Calculated properties

We ran r2SCAN+D3(BJ) on MoTaS4 (Pmma, no. 51) and found that its heat of formation is -1.16 eV per atom.
We ran hybrid DFT (HSE06) on NbSrNO2 (I4cm, no. 108) and found that its elastic stiffness coefficient c44 is 95.05 GPa, its Poisson's ratio (Voigt–Reuss–Hill average) is 0.199, its longitudinal acoustic velocity (polycrystalline average) is 6.337 km/s, its polycrystalline transverse sound velocity is 3.884 km/s and its θD^el is 538.2 K.